Computed values

Formula & Case & Theory & Result \\
\hline
SiMe(NMe2)3 adsorbed on α-cristobalite SiO2(101) with 4.9 single silanols per nm² & coverage 0.61 × 10¹⁴ cm⁻², molecular state & r2SCAN+rVV10 & shortest H···N hydrogen-bond distance (surface O-H donor) 1.56 angstrom; largest change in d(Si–N) from the free to the adsorbed molecule 0.058 angstrom; largest change in d(C–N) from the free to the adsorbed molecule 0.025 angstrom; largest change in d(Si–C) from the free to the adsorbed molecule -0.010 angstrom \\
MeNCH2 adsorbed on hydroxylated α-Al2O3(0001), with 15.3 bridging OH per nm² & coverage 0.73 × 10¹⁴ cm⁻², molecular state & r2SCAN+rVV10 & shortest H···N hydrogen-bond distance (surface O-H donor) 2.01 angstrom; largest change in d(C–N) from the free to the adsorbed molecule 0.003 angstrom; largest change in d(C–H) from the free to the adsorbed molecule -0.002 angstrom \\